| compound | symmetry | system | method | remark | result |
|---|---|---|---|---|---|
| NbSe2 (niobium diselenide) | - | nanosheet, under an in-plane biaxial strain of +3.6% | GFN1-xTB (tight binding) | - | wavenumber of the lowest-lying optical phonon at the Brillouin zone centre (negative if imaginary) 102.1 cm-1 |
| TiIn3N4 | No. 221 | - | SevenNet-l3i5 (machine-learned potential) | - | wavenumber of the lowest-lying optical phonon at the Brillouin zone centre (negative if imaginary) -226.7 cm-1 |
| TaC (tantalum carbide) | No. 187 | same cell size and shape as MoC | DFT (r2SCAN) | - | wavenumber of the lowest-lying optical phonon at the Brillouin zone centre (negative if imaginary) 586.7 cm-1 |
| CuWO3 | Pm-3m | - | MACE-MPA-0 (machine-learned potential) | - | wavenumber of the lowest-lying optical phonon at the Brillouin zone centre (negative if imaginary) 21.26 cm-1 |
| ordered Sc0.5In0.5N | No. 187 | +1.2% [0001] uniaxial strain | PET-OMat-S (machine-learned potential) | - | wavenumber of the lowest-lying optical phonon at the Brillouin zone centre (negative if imaginary) 62.30 cm-1 |
| ZrN (zirconium nitride) | No. 194 | -1.6% biaxial strain parallel to (0001) | DFT-PBEsol | - | wavenumber of the lowest-lying optical phonon at the Brillouin zone centre (negative if imaginary) 187.5 cm-1 |
| ordered Cs1.5Rb0.5PtCl6 | No. 115 | +6.75% shear, axes [001] and [100] | DFT (r2SCAN) | - | wavenumber of the lowest-lying optical phonon at the Brillouin zone centre (negative if imaginary) 34.99 cm-1; average electronic part of the relative permittivity 3.025; static refractive index n(0) averaged over directions 1.739 |
| NaBiSSe | No. 109 | - | PET-OMAD-S+D3(BJ) (machine-learned potential) | - | wavenumber of the lowest-lying optical phonon at the Brillouin zone centre (negative if imaginary) -55.67 cm-1 |
| Ge3SSeTe | No. 156 | - | SevenNet-l3i5 (machine-learned potential) | doubtful: it relaxed to a cell whose proportions differ from the given one's by over 8% | wavenumber of the lowest-lying optical phonon at the Brillouin zone centre (negative if imaginary) 33.12 cm-1 |
| ordered Sn0.6Ge0.3Si0.1 | No. 160 | - | GFN1-xTB (tight binding) | - | wavenumber of the lowest-lying optical phonon at the Brillouin zone centre (negative if imaginary) 11.46 cm-1 |
| ordered Mg0.5Zn0.5SnO3 | No. 146 | - | DFT-PBEsol | - | wavenumber of the lowest-lying optical phonon at the Brillouin zone centre (negative if imaginary) 126.3 cm-1 |
| NbRu | No. 123 | -0.5% [110] uniaxial strain | DFT-PBEsol | - | wavenumber of the lowest-lying optical phonon at the Brillouin zone centre (negative if imaginary) 137.6 cm-1 |
| KTlSnF6 | No. 156 | - | SevenNet-0 (machine-learned potential) | - | wavenumber of the lowest-lying optical phonon at the Brillouin zone centre (negative if imaginary) -41.30 cm-1 |
| CdI2-type iridium ditelluride | - | +3% biaxial strain parallel to (0001) | PBE+D3(BJ) | - | wavenumber of the lowest-lying optical phonon at the Brillouin zone centre (negative if imaginary) 108.8 cm-1 |
| PtS2 (platinum disulfide) | No. 164 | -1% biaxial strain parallel to (0001) | PET-MAD-S 1.6+D3(BJ) (machine-learned potential) | doubtful: it relaxed to a cell whose proportions differ from the given one's by over 8% | wavenumber of the lowest-lying optical phonon at the Brillouin zone centre (negative if imaginary) 305.2 cm-1 |
| TiSiC2 | No. 186 | - | DFT-PBE | - | wavenumber of the lowest-lying optical phonon at the Brillouin zone centre (negative if imaginary) 101.8 cm-1 |